Computed values

Q: What does r²SCAN+rVV10 give for Br$_4$NaORu in C2/m (remark: the magnetic order is undecided)?
A: The maximum on-site magnetic moment is 0.28 Bohr magnetons, the saturation magnetisation μ_0M_s is 0.00 T, the absolute spin polarisation at the Fermi level is 0.00 % and the FM stabilisation energy against the most favourable competing order is -2 meV per magnetic atom.

Q: What does DFT-r2SCAN give for the (010) surface of NdHf2F11 in Ibam?
A: The ΔE$_{ads}$(CO) with the XC functional of this run is -0.317 eV and the internal bond length r of CO(ads) is 1.121 Å.